DFT results

alpha-molybdenum diboride (11-20) (slab thickness = 6.0 Å) was studied in r2SCAN meta-GGA, where its average nearest-neighbor distance equals 1.931 Å, its distance between the top and bottom atomic planes of the slab equals 4.638 Å and its shortest nearest-neighbor distance equals 1.682 Å.

Within HSE06 hybrid DFT, the (100) surface of Ga2BAs2Sb (space group Imm2) (5.8 Å film) is found to have an average nearest-neighbor distance of 2.227 Å, a distance between the top and bottom atomic planes of the slab of 4.374 Å and a shortest nearest-neighbor distance of 2.020 Å.

Within HSE06 hybrid DFT, LaSrAsS (11-20) (space group R3m) (slab thickness = 4.3 Å) is found to have an average nearest-neighbor distance of 2.779 Å, a distance between the top and bottom atomic planes of the slab of 2.273 Å and a shortest nearest-neighbor distance of 2.723 Å.

The (001) facet of potassium dithiomolybdate (K2MoO2S2) (space group C2/c) (slab thickness = 8.2 Å) was studied in HSE06 hybrid DFT, where its average nearest-neighbor distance equals 2.161 Å, its distance between the top and bottom atomic planes of the slab equals 7.492 Å and its shortest nearest-neighbor distance equals 1.726 Å.

Within r2SCAN meta-GGA, ordered W0.5Mo0.5 (100) (space group P4/nmm) (slab thickness = 11.1 Å) is found to have an average nearest-neighbor distance of 2.667 Å, a distance between the top and bottom atomic planes of the slab of 8.809 Å and a shortest nearest-neighbor distance of 2.638 Å.

Within DFT (PBEsol), PtU (11-20) (space group R-3m) (slab thickness = 5.7 Å) is found to have an average nearest-neighbor distance of 2.715 Å, a distance between the top and bottom atomic planes of the slab of 4.132 Å and a shortest nearest-neighbor distance of 2.672 Å.

Ga3ZnY2 (11-20) (space group P3m1) (slab thickness = 6.5 Å) was studied in r2SCAN meta-GGA, where its average nearest-neighbor distance equals 2.723 Å, its distance between the top and bottom atomic planes of the slab equals 4.748 Å and its shortest nearest-neighbor distance equals 2.526 Å.

ordered Mg0.25Zn0.75S (010) (space group Cm) (slab thickness = 5.8 Å) was studied in HSE06 hybrid DFT, where its average nearest-neighbor distance equals 2.299 Å, its distance between the top and bottom atomic planes of the slab equals 4.166 Å and its shortest nearest-neighbor distance equals 2.250 Å.

Within r2SCAN meta-GGA, Cu7Pt3 (010) (space group C2/m) (slab thickness = 5.6 Å) is found to have an average nearest-neighbor distance of 2.543 Å, a distance between the top and bottom atomic planes of the slab of 3.754 Å and a shortest nearest-neighbor distance of 2.520 Å.

The (101) surface of LaOBr (space group P4/nmm) (14.3 Å film) was studied in r2SCAN meta-GGA, where its average nearest-neighbor distance equals 2.625 Å, its distance between the top and bottom atomic planes of the slab equals 13.32 Å and its shortest nearest-neighbor distance equals 2.197 Å.

Within DFT (PBEsol), the (110) surface of ErS (space group Fm-3m) (9.7 Å film) (remark: not the ground state) is found to have an average nearest-neighbor distance of 2.692 Å, a distance between the top and bottom atomic planes of the slab of 7.832 Å and a shortest nearest-neighbor distance of 2.628 Å.

Within r2SCAN meta-GGA, the (001) surface of NiHfAs2 (space group Pnma) (19.4 Å film) is found to have an average nearest-neighbor distance of 2.450 Å, a distance between the top and bottom atomic planes of the slab of 18.48 Å and a shortest nearest-neighbor distance of 2.353 Å.